{"compound": "K2InBiCl6", "space_group": "R3, rhombohedral", "system": "neutral potassium vacancy (V(K)) (site 2 of 2), 30-site supercell", "method": "HLE17", "remark": "doubtful: the moment doesn't fit the electron count, so bands are partly filled on this k-mesh", "computed widest gap near the Fermi level [eV]": 1.386, "computed gap between filled and empty levels [eV]": 0.000}
{"compound": "Ca4Ir", "space_group": "Pm-3m, cubic", "method": "PBEsol", "density of states within about 0.4 eV of the Fermi level [states/eV per atom]": 0.657}
{"compound": "Zn7SSe6", "space_group": "Imm2", "system": "neutral S-on-Se antisite (site 2 of 3), 28-atom cell", "method": "GW (G0W0@r²SCAN)", "computed widest gap near the Fermi level [eV]": 2.715, "computed gap between filled and empty levels [eV]": 2.715}
{"compound": "Ga2AlSb3 (10-10)", "space_group": "P6_3mc, hexagonal", "system": "11.2 Å thick film", "method": "HSE06", "surface energy [J/m2]": 0.49}
{"compound": "Ag3SnSe3", "space_group": "R-3, rhombohedral", "system": "gallium atom occupying a tin lattice site (Ga(Sn)), 1 out of 4", "method": "SOGGA", "remark": "doubtful: the cells may differ in a second way, such as a distortion that only some of them made, so their differences needn't come from the stated change", "density of states within about 0.4 eV of the Fermi level [states/eV per atom]": 0.257}
{"compound": "SrRuSi3 (100)", "space_group": "I4mm, tetragonal", "system": "6.3 Å thick film", "method": "HSEsol", "work function [eV]": 3.72}
{"compound": "PdCo3SiGe3 (010)", "space_group": "Cm, monoclinic", "system": "8.9 Å thick film", "method": "HSE12s", "computed band gap [eV]": 0.00}
{"compound": "BaY4In5", "space_group": "P4/mmm, tetragonal", "method": "PBEsol", "formation energy [eV/atom]": -0.53}
{"compound": "CrAsTe", "space_group": "P2_13, cubic", "method": "PET-OMat-S (machine-learned potential)", "longitudinal speed of sound in a polycrystal [km/s]": 4.436, "transverse speed of sound in a polycrystal [km/s]": 2.566, "elastic Debye temperature [K]": 303.5}
{"compound": "BaPt2CuGa4", "space_group": "R-3m, rhombohedral", "system": "neutral barium vacancy (V(Ba)), vs. pure elements, 32 atoms/cell", "method": "SevenNet-l3i5 (machine-learned potential)", "formation energy [eV]": 2.06}
{"compound": "anti-CdI2-type Ta2C", "system": "copper atom occupying a tantalum lattice site (Cu(Ta)), 1 out of 18", "method": "PBEsol", "density of states within about 0.4 eV of the Fermi level [states/eV per atom]": 0.337}
{"compound": "La4Pt3Au", "space_group": "Pmm2", "system": "neutral Au-on-La antisite (next to 7 Pt), 32-atom cell, from the pure elements", "method": "MACE-MPA-0 (machine-learned potential)", "formation energy [eV]": 1.75}
{"compound": "Sc3Co2Pd", "space_group": "P4/mmm, tetragonal", "method": "PBEsol+SOC", "density of states within about 0.2 eV of the Fermi level [states/eV per atom]": 0.492, "largest spin moment on one atom [μB]": 0.668, "largest orbital moment on one atom, in size [μB]": 0.035}
{"compound": "Heusler TiCu2Al", "method": "PBEsol", "density of states within about 0.4 eV of the Fermi level [states/eV per atom]": 0.470}
{"compound": "RaSb2O6", "space_group": "P-31m", "method": "HSE06", "volume [Å³/atom]": 16.3}
{"compound": "ordered GaTe0.5S0.5", "space_group": "P6_3mc, hexagonal", "system": "two-dimensional crystal, 2-layer slab", "method": "rSCAN", "remark": "doubtful", "electron affinity [eV]": 3.79}
{"compound": "Fe2Pt2PdNi (010)", "space_group": "Cm, monoclinic", "system": "5.7 Å thick film", "method": "HSE06", "net magnetic moment [μB/atom]": 1.47}
{"compound": "NiAl2O4", "space_group": "I4_1/amd, tetragonal", "system": "mercury atom occupying an aluminum lattice site (Hg(Al)), 1 out of 8", "method": "PBEsol", "remark": "doubtful", "substitution energy [eV]": 8.12}
{"compound": "HgInPSe (11-20)", "space_group": "R3m, rhombohedral", "system": "12.6 Å thick film", "method": "HSE06", "electron affinity [eV]": 4.41}
{"compound": "Mn2CoSn", "space_group": "F-43m, cubic", "system": "iron atom occupying a tin lattice site (Fe(Sn)), with 12.5% iron", "method": "HSE06", "remark": "doubtful: the run may have ended in a false, metastable or unconverged electronic or spin state", "density of states within about 0.4 eV of the Fermi level [states/eV per atom]": 0.240, "spin polarisation near the Fermi level [%]": -8.01, "net spin moment of the cell [μB]": 82, "largest spin moment on one atom [μB]": 4.406}
{"compound": "Sc2Mn2CoAl", "space_group": "C2/m, monoclinic", "method": "mBEEF", "net magnetic moment [μB/atom]": 0.79}
{"compound": "TiSn2TaS8", "space_group": "P2/m, monoclinic", "system": "two-dimensional crystal, 2-layer slab", "method": "optPBE-vdW", "remark": "doubtful: the cells may differ in a second way, such as a distortion that only some of them made, so their differences needn't come from the stated change", "cleavage energy [J/m2]": 0.32}
{"compound": "ordered PbHf0.75Ti0.25O3", "space_group": "Pm, monoclinic", "system": "aluminum atom occupying a lead lattice site (Al(Pb)) (site 3 of 3), 1 out of 8", "method": "HSE06", "computed widest gap near the Fermi level [eV]": 2.117, "computed gap between filled and empty levels [eV]": 1.795, "net spin moment of the cell [μB]": 1, "largest spin moment on one atom [μB]": 0.130}
{"compound": "MnGaB (100)", "space_group": "Cmmm, orthorhombic", "system": "8.4 Å thick film", "method": "MACE-MPA-0 (machine-learned potential)", "surface energy [J/m2]": 2.11}
{"compound": "AuHf", "space_group": "P4/nmm, tetragonal", "method": "vdW-DF-cx", "density of states within about 0.4 eV of the Fermi level [states/eV per atom]": 0.495}
{"compound": "NbSn2PtTe4Se4", "space_group": "P2/m, monoclinic", "method": "r²SCAN+D3(BJ)", "formation energy [eV/atom]": -0.37}
{"compound": "TiRh6Al5", "space_group": "Cmmm, orthorhombic", "method": "r²SCAN", "lattice constant a [Å]": 4.229, "lattice constant b [Å]": 12.68, "lattice constant c [Å]": 6.036, "density [g/cm³]": 8.213, "mean distance to the nearest neighbour [Å]": 2.587, "shortest distance between two atoms [Å]": 2.579}
{"compound": "AgCu6 (100)", "space_group": "Immm, orthorhombic", "system": "5.3 Å thick film", "method": "r²SCAN", "density of states within about 0.2 eV of the Fermi level [states/eV per atom]": 0.375}
{"compound": "SrCa3Zn (010)", "space_group": "Cm, monoclinic", "system": "4.1 Å thick film", "method": "PBEsol", "surface energy [J/m2]": 0.54}
{"compound": "Ta5WAs6", "space_group": "Amm2", "method": "r²SCAN", "formation energy [eV/atom]": -0.43}
{"compound": "ScRhCuSi2", "space_group": "I-4m2, tetragonal", "method": "PET-OMAD-S (machine-learned potential)", "elastic constant C44 [GPa]": 67.11, "Poisson's ratio (Hill average)": 0.342, "longitudinal speed of sound in a polycrystal [km/s]": 5.931, "transverse speed of sound in a polycrystal [km/s]": 2.906, "elastic Debye temperature [K]": 396.8}
{"compound": "Zr3TaS8", "space_group": "R-3m, rhombohedral", "system": "bismuth atom occupying a tantalum lattice site (Bi(Ta)), 1 out of 4", "method": "r²SCAN+rVV10+SOC", "substitution energy [eV]": 2.53}